DFT results

| formula | space group | system | method | remark | result |
|---|---|---|---|---|---|
| α-Al$_2$O$_3$ | #167 | lithium in an interstitial position, q = +1, defect density 1×10²⁰ cm⁻³, without phonon-carrier scattering, orientational average | HSE06 (partly with r2SCAN force constants) + T-matrix and Boltzmann transport | the same calculation in r2SCAN missed its lab check on dopants that give free carriers; the defect's scattering is probably a little low | lattice thermal conductivity (T = 300 K, boundary mean free path Λ$_b$ = 20 nm) 11.8 W/(m·K); lattice thermal conductivity (T = 300 K, boundary mean free path Λ$_b$ = 100 nm) 19.6 W/(m·K); lattice thermal conductivity (T = 300 K, boundary mean free path Λ$_b$ = 1000 nm) 29.1 W/(m·K) |
| bixbyite In$_2$O$_3$ | - | substitutional nickel on the indium site, indium site of S$_6$ point symmetry, charge q = +1, scattering from mobile carriers omitted | PBEsol (partly with r2SCAN force constants) + T-matrix and Boltzmann transport | the same calculation in r2SCAN missed its lab check on dopants that give free carriers; the defect's scattering is probably a little low; the change in the bonds probably reaches beyond the atoms calculated | lattice thermal conductivity at 300 K for a defect concentration of 1 × 10¹⁷ cm⁻³ 12.8 W/(m·K); 300 K lattice thermal conductivity at a defect density of 1E18 cm-3 12.8 W/(m·K); lattice thermal conductivity κ$_l$ (300 K, 1e19 defects/cm³) 12.7 W/(m·K); lattice heat conductivity for 1 × 10²⁰ defects per cubic centimetre at 300 K 11.8 W/(m·K); phononic thermal conductivity at 300 K with 1 × 10²¹ defects per cubic centimetre 8.44 W/(m·K) |